Simulation summary

crystal & case & method & remark & s contribution to the local spin moment in the PAW sphere [electrons] & n$_p$↑ − n$_p$↓ within the atomic PAW sphere [electrons] \\
\hline
amorphous InGaZnO$_4$ cooled from the melt at 270 K/ps & O atom (neighbours Zn at 1.91 Å (which has 3 O), Zn at 1.93 Å (4 O), Zn at 2.07 Å (4 O), In at 2.24 Å (5 O); 2.7 Å from the defect) at an O vacancy (charge +1; the missing O was bonded to 2 In, 1 Ga and 1 Zn; nearest metals Ga at 1.9 Å, Zn at 2.0 Å, In at 2.2 Å, In at 2.3 Å and Ga at 3.7 Å) & HSE06 on r2SCAN geometries & a learned potential made the glass; it may ionize in a larger cell; this form is never the stable one in HSE06 & 0.008 & 0.023 \\